O_i near the interfaces of Hf0.5Zr0.5O2 with a SiO2 interlayer on Si(001), 0.7 Å into the amorphous SiO2 from interface 2, the first interface of SiO2 with Hf0.5Zr0.5O2, bonded to 1 Hf + 2 Zr at charge 0, bonded to 1 Hf + 2 Si at charge -2, Fermi level at the VBM of Si, against O2 molecules by hybrid DFT (HSE06) (remark: one site in one model; the defect moves or rebonds away from this site; not checked against measurements) -> formation energy of the 0 charge state 1.29 eV
amorphous multicomponent oxide with In, Ga and Zn cations in a mole ratio of 1:2:1, Ga atom (bonded to 4 O at 1.83 to 2.00 Å), defect-free, melt-quenched sample 6 by DFT (r2SCAN) (remark: such values missed their lab check; a learned potential made the glass) -> ⁷¹Ga QCC (C_Q) 27.3 MHz, quadrupolar asymmetry 0.59
ferroelectric orthorhombic Hf0.5Zr0.5O2 (space group Pca21) with 3.12% of the anion sites occupied by Se, fully relaxed at zero stress, one Hf16Zr16O62Se2 special quasirandom structure, uniform switching path that exchanges the polar and spacer layers by DFT-PBEsol (remark: not checked against measurements) -> ferroelectric switching barrier 104.5 meV per formula unit, energy of the switched state relative to the initial state, with the dopant sites unchanged 43.6 meV per formula unit, c-axis spontaneous polarization, half the polarization change on switching 58.7 μC/cm²
cubic BN (F-43m) with Se on 1.56% of the N sites (1.3×10²¹ cm⁻³), periodic array of neutral dopants, at the undoped r2SCAN lattice, no spin-orbit coupling by DFT (r2SCAN) (remark: not checked against measurements) -> Fermi level position with respect to the conduction band edge (E_F − E_c) 0.443 eV
SiHCl2 on the Ni/Si-terminated NiSi(010) surface (b < a < c setting) by optB88-vdW//rev-vdW-DF2 (remark: the same calculation in rev-vdW-DF2 missed its lab check; some starts fell apart, so it may be short-lived) -> formation energy (gas-phase references: HCl, SiH4, H2) -2.70 eV
gaseous H2S2, name: disulfane by binary-encounter-Bethe (BEB) theory on G0W0 levels//ωB97X-D3(BJ) (remark: not checked against measurements) -> electron-impact TICS at 100 eV 7.89 Å², electron-impact TICS at 200 eV 5.86 Å², electron-impact TICS at 500 eV 3.26 Å², electron-impact TICS at 1000 eV 1.93 Å²
Zn2SnO4 (P4122) doped with 3.1×10^21 cm^-3 Hf on Zn sites (12.5% substitution), neutral impurity under periodic boundary conditions, site surrounded by 6 O, site-symmetry group 1, cell held at the undoped r2SCAN lattice, without spin-orbit coupling by LAK on r2SCAN geometries (remark: not checked against measurements; another form is close in energy, and other methods may prefer it) -> center of the conduction-band Hf d level relative to the valence band edge 5.77 eV, lower edge of the Hf d level in the conduction band relative to the VBM 4.76 eV, upper edge of the Hf d level in the conduction band relative to the VBM 6.85 eV, electron filling of the hafnium d level resonant with the conduction band 0.0 %, Hf character of the Hf d level in the conduction band 46 %
titanium disilicide (Cmcm), Ta incorporated on the Si sublattice (Ta_Si), most favorable crystallographically distinct site, rich conditions limited only by the pure elements or spontaneous vacancies, no other intermetallics or compounds included by DFT (r2SCAN) (remark: not checked against measurements) -> defect formation energy of dissolved Ta, Ti-rich chemical potentials, bulk Ta reference 0.43 eV, defect formation energy of dissolved Ta, Si-rich chemical potentials, bulk Ta reference 1.13 eV
single hydrogen atom on a suspended single-layer 1H-WS2 membrane with one sulfur atom missing from its upper side by RPBE-D3(0) on r2SCAN+rVV10 geometries (remark: r2SCAN+rVV10 missed the one such barrier measured; partly strain, at r2SCAN+rVV10's lattice constant) -> energy at the transition state for passing through, with respect to adsorption on the pristine sheet 0.30 eV
OsAl (Pm-3m), freestanding 2.97 nm thick membrane with (110) surface orientation, made, thickness of 14 atomic planes by PBEsol on rescaled r2SCAN geometries (remark: this method missed its lab check on elements' work functions) -> work function Φ 4.97 eV
aluminium nitride, Li-Li pair (Li_Al–Li_Al), lowest formation energy configuration for each q by DD-r2SCAN (remark: the spin is unsure; not checked against measurements) -> relaxation volume for q = -1, E_F at the VBM 8.8 Å3, relaxation volume ΔV_rel of the -1 charge state, Fermi energy at the conduction band edge 1.8 Å3, formation energy shift per percent of tensile biaxial (001) strain, q = -1, at E_F = E_V -250 meV/%, strain derivative of the defect formation energy for uniaxial stress along [100] (tensile strain positive), charge state -1, E_F at the VBM, minimum over defect orientations -153 meV/%, max ∂E_form/∂ε for [100] uniaxial stress, tension positive, maximum taken over orientations, charge state q = -1, ε_F = VBM 30 meV/%
rutile SnO2 (P42/mnm), Be on Sn's site, charge -2, Be relaxed off the site by DFT-PBEsol -> smallest eigenvalue of the on-site force-constant matrix of Be 3.6 eV/Å², middle eigenvalue of the on-site force-constant matrix of Be 12.4 eV/Å², on-site force constant of Be along the stiffest direction 12.8 eV/Å²
amorphous multicomponent oxide with In, Ga and Zn cations in a mole ratio of 3:1:2, In atom (bonded to 5 O and 1 H; to 6 O without the defect; 1.90 Å from the defect) at an O vacancy with one H 3.6 Å away (charge -1; as H on metal; the missing O was bonded to 3 In and 1 Ga; the metals nearest to the vacant site are Zn at 1.5 Å, Ga at 1.6 Å, In at 2.5 Å, Zn at 2.8 Å and Zn at 3.5 Å) by DFT (r2SCAN) (remark: not checked against measurements; a learned potential made the glass; it may ionize in a larger cell; metals trap two of the electrons, and in HSE06 such forms are almost never as stable as charge +1; without the cell's charged background, about 0.2 eV higher per unit of positive charge; with the core hole its sign may differ) -> initial-state contribution to the In 1s binding energy shift from the average over In atoms in the defect-free film -0.10 eV, initial-state indium 1s core-electron binding energy minus that of the same atom without the defect 0.11 eV
bare Pt(111), Cl atom (bonded to 3 Pt of the surface; one of 2 alike) of the adsorbed product of the step SiH2Cl* → SiH2* + Cl* (earlier: SiH2Cl2 dissociates at its bond to Cl), coverage 0.94 per nm² by RPBE ΔSCF on r2SCAN+rVV10 geometries (remark: its lab check passed, but had no case like this; the program warned about the relaxation's electronic state; the product may have lower forms) -> Cl 2p3/2 binding energy (referenced to the Fermi level, calibrated to one measured line) 198.34 eV
indium monophosphide, vanadium incorporated on the In sublattice, charge-neutral, N↑ − N↓ = 2 by PBEsol (partly with r2SCAN force constants) + T-matrix (remark: not checked against measurements; leaves out scattering by the defect's spin or reorientation) -> first (lowest) phonon-scattering resonance frequency, from phase shifts, whether sharp or broad 2.8 THz
gas-phase protolysis Pt(CH3)(cod)F + HF → Pt(cod)F2 + CH4, cod: 1,5-cyclooctadiene by transition-state theory with Eckart tunneling on ωB97M-V//ωB97X-D3(BJ) (remark: this method missed its lab check on rates) -> log10 of the per-collision reaction probability at 100 °C in the high-pressure limit -21.6, log10 of the per-collision reaction probability at 200 °C in the high-pressure limit -18.0, log10 of the per-collision reaction probability at 300 °C in the high-pressure limit -15.7, log10 of the per-collision reaction probability at 400 °C in the high-pressure limit -14.0